Simulation summary

crystal	symmetry	system	method	remark	defect formation enthalpy ΔH_f [eV]
Au8Ag3In2	Cmmm	neutral Au-on-Ag antisite (12-fold site), 26-atom cell, from the pure elements	HSE06 hybrid DFT	doubtful: it includes the strain energy of another functional's geometry	0.1
tetragonal As4 Au1 La2 Pd3	P-4m2	neutral point defect Au_Pd (4-fold site), 30-atom cell, from the pure elements	PET-OMat-S (machine-learned potential)	-	0.7
monoclinic Cd4 Hg1 Se8 Zn3	Cm	neutral point defect Cd_Zn (site 1 of 3), 32-atom cell, from the pure elements	HSE06 hybrid DFT	doubtful: it includes the strain energy of another functional's geometry	0.2
rhombohedral Al1 F6 Fe1	R-3	neutral point defect Fe_Al, 32-atom cell, from the pure elements	r2SCAN meta-GGA	-	5.3
trigonal B1 Ge2 Hf6	P31m	neutral point defect v_Hf (11-fold site), 27-atom cell, from the pure elements	PET-OMat-S (machine-learned potential)	-	2.9
hexagonal C2 N2 Nb3 Ta1	P-6m2	neutral point defect v_Nb (next to 3 C and 3 N), 32-atom cell, from the pure elements	GGA-PBEsol	-	3.8
tetragonal Ir1 Si1 Sr1	P4/nmm	neutral point defect Si_Ir, 24-atom cell, from the pure elements	BEEF-vdW	-	2.4
Ga6As5Sb	Pm	neutral As vacancy (site 2 of 5), 48-atom cell, from the pure elements	r2SCAN meta-GGA	-	3.6
hexagonal Hf9 O3 Re4	P63/mmc	neutral point defect Hf_Re (next to 6 Hf and 6 Re), 32-atom cell, from the pure elements	GGA-PBEsol	-	0.3
Cs2NaMnH6	P-3m1	neutral Cs interstitial, 60-atom cell, from the pure elements	r2SCAN meta-GGA	-	1.7
monoclinic Hf3 S2 Se6 Ti1	C2/m	neutral point defect Se_S, 36-atom cell, from the pure elements	DFT-LDA	doubtful: it includes the strain energy of another functional's geometry	0.6
tetragonal Cd1 Pb1 Se8 Zn6	P-42m	neutral point defect v_Zn (site 2 of 3), 32-atom cell, from the pure elements	r2SCAN meta-GGA	-	1.8
tetragonal Ag2 O4 P1	I4/mmm	neutral point defect H_i, 28-atom cell, from the pure elements	GGA-PBEsol	-	-1.6
Ta2WVS8	P3m1	neutral S vacancy (site 5 of 8), 36-atom cell, from the pure elements	HSE06+D3(BJ)	doubtful: it includes the strain energy of another functional's geometry	1.4
trigonal Ba2 H3 I1	P-3m1	neutral point defect F_i, 24-atom cell, from the pure elements	WC	doubtful: it includes the strain energy of another functional's geometry	-2.7
MoNi2Si2	P4/mbm	neutral Si vacancy, 30-atom cell, from the pure elements	MACE-MPA-0 (machine-learned potential)	-	1.5
Ti5Ru6Zn	Immm	neutral Zn-on-Ru antisite (next to 6 Ru, 6 Ti and 2 Zn), 24-atom cell, from the pure elements	r2SCAN meta-GGA	-	0.9
S1 Sb6 Te8	-	neutral point defect v_Te (site 2 of 3) in a sheet, 30-atom cell, from the pure elements	GGA-PBEsol	-	1.6
orthorhombic Al1 Ga1 In3 Sb5	Imm2	neutral point defect v_In (site 2 of 3), 30-atom cell, from the pure elements	HSE06 hybrid DFT	doubtful: it includes the strain energy of another functional's geometry	3.3
FeCo3Pt4	I4/mmm	neutral Pt-on-Fe antisite, 32-atom cell, from the pure elements	r2SCAN meta-GGA	-	0.9
monoclinic Cd3 Pb4 Se8 Sn1	Pm	neutral point defect v_Cd (site 3 of 3), 32-atom cell, from the pure elements	HSE06 hybrid DFT	doubtful: it includes the strain energy of another functional's geometry	1.5
CaNiGa6	P4/mmm	neutral Ga vacancy (5-fold site), 32-atom cell, from the pure elements	GGA-PBEsol	-	0.7
Pd11In5	P2/m	neutral Pd vacancy (site 2 of 7), 32-atom cell, In-rich	PET-OMAD-S (machine-learned potential)	-	0.5
Sr2HfPtO6	C2/m	neutral Pt interstitial, 30-atom cell, from the pure elements	r²SCAN+D3(BJ)	-	5.8
orthorhombic Al2 As3 Ga2 P1	Amm2	neutral point defect v_As (site 1 of 2), 32-atom cell, from the pure elements	HSE06 hybrid DFT	doubtful: it includes the strain energy of another functional's geometry	3.9
trigonal C2 Ge2 Nb3 Ti1	P3m1	neutral point defect Ti_i, 32-atom cell, from the pure elements	vdW-DF3-opt2	doubtful: it includes the strain energy of another functional's geometry	1.8
trigonal Ga3 Rh2 Ru1	P-3m1	neutral point defect v_Ru, 36-atom cell, from the pure elements	r2SCAN meta-GGA	-	0.7
tetragonal Ce1 Ni9 Si2	I41/amd	neutral point defect v_Ni (12-fold site), 24-atom cell, from the pure elements	r²SCAN+rVV10	doubtful: it includes the strain energy of another functional's geometry	1.8
cubic H4 K1 Rb3	Pm-3m	neutral point defect v_K, 32-atom cell, from the pure elements	r²SCAN+D3(BJ)-ATM	-	3.2
monoclinic As2 Bi1 Sc4	P21/m	neutral point defect v_Sc (8-fold site), 28-atom cell, from the pure elements	GGA-PBEsol	-	2.2
monoclinic Pt1 Rh3 Te8	C2/m	neutral point defect v_Rh (site 1 of 2), 36-atom cell, from the pure elements	r2SCAN meta-GGA	doubtful: the cell, or its vacuum, may be too small for this result	2.0
Hf5Ge3N	P63/mcm	neutral Ge vacancy, 36-atom cell, from the pure elements	HSE06 hybrid DFT	doubtful: it includes the strain energy of another functional's geometry	3.7